First-principles data

## Cu2ZnCl4 in P-42m
DFT (LDA) results
effective mass of electrons: 0.31 mₑ

## NiAs-type TiAs, at p = 8 GPa
DFT-r2SCAN results
DOS near E_F (about ±0.2 eV): 0.713 states/eV per atom
avg. Fermi velocity v_F: 3.341 10⁵ m/s
directionally averaged bare plasma frequency: 3.675 eV
unscreened plasma energy in the basal plane: 3.190 eV
Drude plasma frequency for light polarized along c: 4.489 eV
bulk resistivity × MFP, directional mean: 12.72 10⁻¹⁶ Ω m²

## HgIn2Te3Se in Cm, monoclinic
DFT-PBEsol results
volume per atom: 33.2 Å³ per atom

## CsVI3 in P63/mmc, hexagonal
DFT-PBEsol results
remark: not the ground state
formation energy: -1.08 eV atom⁻¹